r2SCAN+rVV10 run on BiS in P-3m1, #164 finished: shear modulus = 18 GPa, Young's modulus = 46 GPa
PBEsol run on HfZrNi6 in Fm-3m, #225 finished: shear modulus = 82 GPa, Young's modulus = 216 GPa
r2SCAN run on Nb2CSe2 in R-3m, #166 finished: shear modulus = 38 GPa, Young's modulus = 93 GPa
PBEsol run on Ti3Ta2Ir3O in P63/mcm, #193 finished: shear modulus = 89 GPa, Young's modulus = 237 GPa
r2SCAN+rVV10 run on MoSeCl in P-1, #2 finished: shear modulus = 19 GPa, Young's modulus = 51 GPa
r2SCAN run on Ba3Cu2O5 in Immm, #71 finished: shear modulus = 47 GPa, Young's modulus = 120 GPa
r2SCAN run on MnPd4In in P21/m, #11 finished: shear modulus = 45 GPa, Young's modulus = 124 GPa
r2SCAN+U run on LiMnPO4 in Imma, #74 finished: shear modulus = 60 GPa, Young's modulus = 157 GPa
r2SCAN+U run on Pb2Lu2Bi4O11 in Cm, #8 finished: shear modulus = 31 GPa, Young's modulus = 80 GPa
r2SCAN+rVV10 run on Co3Se4 in P-3m1, #164 finished: shear modulus = 40 GPa, Young's modulus = 102 GPa
r2SCAN run on Mn7Ge4 in Cm, #8 finished: shear modulus = 42 GPa, Young's modulus = 105 GPa
r2SCAN run on Si3N4 in C2/m finished: shear modulus = 97 GPa, Young's modulus = 241 GPa; vs expt.: Si3N4 (phase not stated): shear modulus 123 GPa, Young's modulus 300 GPa (ceramic, approximate)